LuPtC₂ (P4/nmm) / AM05 / density of states within about 0.2 eV of the Fermi energy 0.271 states/eV per atom
ordered GaTe₀.₅S₀.₅ (R3m) / HSE06+D3 (remark: doubtful) / harmonic average of the effective mass of holes over crystal directions 0.494 mₑ
CoReS₄ (Cmmm) / PBEsol+DMFT / maximum long-time d-shell magnetic moment in the paramagnetic phase 0.156 Bohr magnetons / instantaneous d-shell moment (maximum over sites) 1.291 Bohr magnetons / quasiparticle mass enhancement factor m*/m_b 1.078
AgScS₂O₈ (C2/m) / GGA-PBEsol / computed band-gap energy 3.2 eV
BeCd₃Se₂Te₂ (Pmm2) / SG4 / mean atomic volume 28 Å^3/atom
Sr₂HfNiO₆ (P4/mmm), ε_biax = -2.25% in the (110) plane / r²SCAN (remark: doubtful) / E(ε) − E(0) 13.79 meV/atom
Fe₂InSi (P4/mmm) / WC (remark: doubtful: it includes the strain energy of another functional's geometry) / enthalpy of formation -0.1 eV atom⁻¹
GdCdAsO (P4/nmm), ε_biax = -0.8% in the (001) plane / HSE / magnetic moment per atom 1.8 μB per atom